Simulation summary

PET-MAD-S 1.6 (machine-learned potential) run on ordered Mg0.5Cd0.5Te [P3m1] finished: atomic volume = 34.5 A^3/atom
DFT-PBEsol run on TiTaCo2Al8 [Imm2] finished: net magnetic moment μ = 0.06 μB/atom
DFT-r2SCAN run on ZrHf2C3 [P-3m1], on the lattice of ZrTa2C3 finished: density of electronic states g(E) within roughly 0.2 eV on either side of the Fermi level = 0.121 states/eV per atom
DFT-PBEsol run on Ge2SiN4 [Cc], (100) biaxial strain, ε = -1.5% finished: atomic volume = 10.5 A^3/atom
DFT (LDA) run on rock-salt LiCl [Fm-3m] finished: reciprocal of the direction-averaged inverse hole effective mass = 1.185 mₑ
DFT-PBE run on ordered Hf0.75Zr0.25O2 [P-42m], (001) biaxial strain, ε = +1% finished: atomic volume = 11.3 A^3/atom
HSE06@PBE run on GeSi5C6 [P3m1] finished: calculated E_g^dir = 4.133 eV
DFT-PBEsol run on KNbH3 [Pm-3m], (111) biaxial strain, ε = -2% finished: E_strain = 5.220 meV atom⁻¹, average of the two in-plane principal stresses (tension taken as positive) = -3.060 GPa
DFT-PBE run on Sr2InTaO6 [C2/m] finished: relative energy vs. the P4/mmm polymorph = -89.72 meV atom⁻¹
DFT-PBEsol run on cubic LaAlO3 [Pm-3m] (remark: doubtful) finished: reciprocal of the direction-averaged inverse hole effective mass = 0.901 mₑ
PW91 run on Au7Ag [Pmmm], uniaxially strained by -0.75% along [001] finished: DOS at the Fermi level = 0.279 states/eV per atom
optB88-vdW run on CO2 [P42/mnm], 9 GPa finished: H − H(P6222) = 663.8 meV atom⁻¹